Relaxed structures from a DFT study of Mo on Ti's site in SrTiO3 (I4/mcm)

They can include metastable forms, forms that only their symmetry keeps from distorting, and reference structures, such as a clean host or a free molecule. Many lattices were held, and may come from another functional. Learned potentials proposed many of the starting structures, and made any amorphous part.

A supercell with the defect (1 Mo, 78 O, 26 Sr and 25 Ti atoms, charge -1, net moment 3 μB), relaxed in HSE06:
130
Lattice="11.0356 -5.5178 0 8.2767 8.2767 3.913 -2.7588 2.759 11.7386" pbc="T T T"
Mo 0 0 0.001
O 8.274 -2.757 1.955
Sr 11.042 -2.729 1.984
Sr 2.789 0 1.977
O 5.497 0.016 1.96
Sr 8.275 0 1.965
O 11.025 0.007 1.95
O 2.774 2.762 1.964
Sr 5.525 2.757 1.956
O 9.566 -4.223 3.943
Ti 8.278 -2.754 3.934
O 4.216 -1.469 3.912
O 9.738 -1.472 3.904
O 6.968 -1.297 3.903
O 12.494 -1.303 3.896
Ti 5.527 0.013 3.923
Ti 11.028 0.024 3.927
O 4.042 1.285 3.927
O 9.559 1.27 3.927
O 15.065 1.266 3.928
O 1.296 1.46 3.934
O 6.806 1.455 3.918
O 12.314 1.464 3.905
Ti 2.772 2.779 3.907
Ti 8.277 2.781 3.902
Ti 13.786 2.782 3.91
O 4.22 4.031 3.926
O 9.757 4.017 3.92
O 15.258 4.044 3.908
O 6.989 4.208 3.906
O 12.518 4.214 3.902
Ti 5.506 5.548 3.907
Ti 11.021 5.526 3.896
O 9.599 6.748 3.932
O 6.753 6.95 3.918
Sr 11.038 -2.753 5.868
O 8.258 -2.741 5.853
Sr 2.76 0.004 5.87
O 5.513 -0.001 5.865
Sr 8.273 0.001 5.873
O 11.05 -0.005 5.858
Sr 13.789 0.003 5.872
O 2.745 2.775 5.881
Sr 5.523 2.761 5.869
O 8.269 2.768 5.875
Sr 11.037 2.76 5.876
O 13.794 2.76 5.865
Sr 16.522 2.773 5.894
O 5.518 5.493 5.887
Sr 8.273 5.496 5.889
O 11.057 5.488 5.885
Sr 13.797 5.521 5.874
O 8.266 8.282 5.934
Ti 8.271 -2.776 7.84
O 6.808 -1.447 7.825
O 9.582 -1.287 7.805
Ti 5.519 -0.013 7.837
Ti 11.031 -0.012 7.837
O 1.458 1.303 7.842
O 6.978 1.301 7.825
O 12.501 1.3 7.809
O 4.211 1.471 7.807
O 9.735 1.461 7.815
O 15.261 1.455 7.816
Ti 2.777 2.758 7.814
Ti 8.277 2.761 7.823
Ti 13.776 2.763 7.833
O 12.341 4.045 7.847
O 1.293 4.061 7.839
O 6.818 4.055 7.841
O 4.052 4.216 7.846
O 9.575 4.214 7.831
O 15.095 4.213 7.813
Ti 5.522 5.533 7.81
Ti 11.035 5.535 7.812
O 6.971 6.803 7.849
O 9.746 6.964 7.83
Ti 8.282 8.296 7.812
O 8.287 -2.765 9.719
Sr 2.758 -0.001 9.777
O 5.495 0.029 9.77
Sr 8.281 0.022 9.762
O 11.035 0.023 9.769
Sr 0.031 2.747 9.756
O 8.284 2.749 9.783
O 13.808 2.741 9.775
O 2.759 2.757 9.791
Sr 5.517 2.758 9.774
Sr 11.031 2.757 9.782
Sr 2.764 5.516 9.778
O 5.503 5.522 9.798
Sr 8.28 5.517 9.778
O 11.039 5.517 9.791
Sr 13.794 5.515 9.781
Sr 5.514 8.273 9.783
O 8.294 8.257 9.802
O 9.8 -1.433 11.736
O 6.954 -1.231 11.722
Ti 11.047 -0.029 11.74
O 9.565 1.309 11.75
O 1.294 1.472 11.747
O 6.796 1.499 11.736
O 12.332 1.485 11.729
Ti 2.769 2.739 11.737
Ti 8.278 2.74 11.744
Ti 13.781 2.741 11.74
O 9.746 4.062 11.738
O 15.256 4.057 11.721
O 6.994 4.247 11.728
O 12.51 4.231 11.728
O 1.488 4.251 11.728
Ti 5.526 5.497 11.719
Ti 11.027 5.508 11.724
O 12.337 6.985 11.744
Ti 8.276 8.275 11.716
O 6.987 9.739 11.711
Ti 5.534 -0.005 11.753
O 4.035 1.303 11.753
O 4.238 4.052 11.751
O 4.059 6.82 11.759
O 9.585 6.813 11.752
O 6.815 6.988 11.752
Sr 11.029 2.762 13.693
O 13.778 2.755 13.692
O 5.528 5.509 13.706
Sr 8.279 5.519 13.685
O 11.055 5.5 13.697
Sr 13.765 5.52 13.673
Sr 5.511 8.249 13.666
O 8.279 8.273 13.7
